Within r²SCAN, an O atom (bonded to 1 In, 1 Ga and 1 Zn; 3.21 Å from the defect) at interstitial H (charge -1; as a hydroxyl; nearest metals Zn at 2.4 Å, Ga at 2.4 Å, Zn at 2.5 Å, In at 2.7 Å and In at 2.8 Å) in InGaZnO₄ in the amorphous state (remark: such values missed their lab check; a learned potential made the glass; metals trap two of the electrons, and in HSE06 such forms are almost never as stable as charge +1) is found to have an oxygen-17 quadrupolar coupling C_Q of 3.34 MHz and a quadrupole asymmetry parameter η of 0.76.